{"compound": "GaInSb2(11-20) surface", "space_group": "P3m1, trigonal", "system": "6.7 Å film", "method": "LDA", "EA [eV]": 4.60}
{"compound": "Pd2CoMn(110) surface", "space_group": "Pmmm, orthorhombic", "system": "4.4 Å film", "method": "r²SCAN", "remark": "doubtful: it includes the strain energy of another functional's geometry", "surface energy [J m⁻²]": 1.50}
{"compound": "Cu2Ni2Ru(001) surface", "space_group": "C2/m, monoclinic", "system": "12.2 Å film", "method": "GGA-PBEsol", "work function Φ [eV]": 4.57}
{"compound": "hafnium zirconate", "space_group": "Pc, monoclinic", "system": "neutral V_{O} (site 4 of 4), 24-atom cell, from the pure elements", "method": "GGA-PBE", "remark": "doubtful: it includes the strain energy of another functional's geometry", "formation energy [eV]": 5.83}
{"compound": "alpha-molybdenum digermanide(100) surface", "system": "6.3 Å film", "method": "GGA-PBEsol", "average nearest-neighbor distance ⟨dNN⟩ [Å]": 2.566, "slab thickness between the outermost nuclei [Å]": 5.343, "separation of the closest pair of atoms [Å]": 2.549}
{"compound": "HfGeSe3S", "system": "two-dimensional structure", "method": "GGA-PBE", "DOS near EF (about ±0.4 eV) [states/eV per atom]": 0.242}
{"compound": "BiSbTe3", "space_group": "P21/m, monoclinic", "system": "two-dimensional structure, 2 layers", "method": "LDA", "E_vac − E_VBM [eV]": 5.17}
{"compound": "stannous sulfide(010) surface", "space_group": "Pnma, orthorhombic", "system": "6.0 Å film", "method": "GGA-PBEsol", "surface energy [J m⁻²]": 0.48}
{"compound": "MoSn3O8", "space_group": "Cmmm", "method": "vdW-DF2", "remark": "doubtful", "formation enthalpy [eV/atom]": -1.75}
{"compound": "GaIn2P3(100) surface", "space_group": "I-4m2, tetragonal", "system": "4.1 Å film", "method": "PBE+D3", "remark": "doubtful: it includes the strain energy of another functional's geometry", "surface energy [J m⁻²]": 0.67}
{"compound": "Ga4C", "space_group": "R-3m, rhombohedral", "system": "neutral V_{C} (4-fold site), 30-atom cell", "method": "GGA-PBE", "DOS near EF (about ±0.4 eV) [states/eV per atom]": 0.268}
{"compound": "Al2Ga2Sr", "space_group": "Imm2, orthorhombic", "method": "GGA-PBEsol", "formation enthalpy [eV/atom]": -0.33}